When the reaction CH2N* → HCN* + H* on Ru/Si-terminated CsCl-type RuSi(110) precovered with 14.4 Si per nm² (0.97 nm² cell) is calculated with rev-vdW-DF2 (remark: this method missed its lab check on clean surfaces' barriers; the surface itself rearranges), the Ea,rev (from separately adsorbed products) is 1.17 eV. We ran rev-vdW-DF2 on the reaction SiH₂I₂* → SiH₂I* + I* on Si-terminated IrSi(011) (axes b < a < c) precovered with 8.9 Cl per nm² (surface cell area 1.57 nm²) (remark: this method missed its lab check on clean surfaces' barriers; DFT didn't follow the whole path) and found that its Ea,rev (from separately adsorbed products) is 2.03 eV. When SiH₃CH₃* → CH₃* + SiH₃* on the Ni/Si-terminated NiSi(111) surface with 0.6 iPr-dad nm⁻² preadsorbed (1.54 nm² cell, iPr-dad: 1,4-diisopropyl-1,4-diazabutadiene) is calculated with rev-vdW-DF2 (remark: this method missed its lab check on clean surfaces' barriers; a lower path, on which other bonds change too, may exist), the Ea,rev (from separately adsorbed products) is 2.92 eV and the apparent activation energy relative to the gas-phase reactant is 1.33 eV. We ran rev-vdW-DF2 on the elementary step Si₃H₈* → SiH₃SiHSiH₃* + H* on the Si termination of tetragonal MoSi₂(112) at 6.5 nm⁻² Br precoverage (surface cell area 1.24 nm²) (remark: this method missed its lab check on clean surfaces' barriers; the surface itself rearranges; the layer rearranges into a higher form than its reference, and a lower one may exist; the layer has a lower arrangement that the search missed) and found that its Ea,rev (from separately adsorbed products) is 1.27 eV. We ran RPBE//rev-vdW-DF2 on Ru(chd)(CO)₃* → Ru(cyclo[CH₂CHCHCHCHCH])(CO)₃* + H* on Ru(101̄5) with 5.9 CO nm⁻² preadsorbed (1.69 nm² cell, chd: 1,3-cyclohexadiene) (remark: an adsorbate's ring lies on the surface, and has nearly left its metal; an adsorbed state may be short-lived; the barrier may be far too high, as the path may not begin at the reactant's lowest pose) and found that its Ea,rev (from separately adsorbed products) is 2.57 eV. We ran rev-vdW-DF2 on NiCl₂* → NiCl* + Cl* on Si-terminated NiSi₂(111) with 8.7 Cl nm⁻² preadsorbed (surface cell area 1.15 nm²) (remark: this method missed its lab check on clean surfaces' barriers; the surface itself rearranges; the layer rearranges into a higher form than its reference, and a lower one may exist; the saddle has no imaginary mode on a rigid slab) and found that its Ea,rev (from separately adsorbed products) is 0.96 eV. We ran r²SCAN+rVV10//rev-vdW-DF2 on the reaction H2O2* → 2 OH* on Rh(111) precovered with 6.0 Cl per nm² (1.01 nm² cell) (remark: the same calculation in rev-vdW-DF2 missed its lab check on clean surfaces' barriers; the saddle has no imaginary mode on a rigid slab; the saddle is mainly another motion than the bond's breaking; the slab's lower magnetic state isn't used) and found that its Ea,rev (from separately adsorbed products) is 2.36 eV. We ran r²SCAN+rVV10//rev-vdW-DF2 on the surface reaction SiHCl₃* → SiHCl₂* + Cl* over Si-terminated CoSi₂(111) with a preadsorbed ethylcyclopentadienyl density of 3.4 per nm² (surface cell area 1.49 nm²) (remark: the same calculation in rev-vdW-DF2 missed its lab check on clean surfaces' barriers; the layer rearranges into a lower form than its reference; the layer has a lower arrangement that the search missed; the barrier may be too high, as the path starts above the reactants' lowest state; the barrier may be too low, as DFT didn't follow the whole path) and found that its Ea,rev (from separately adsorbed products) is 2.24 eV.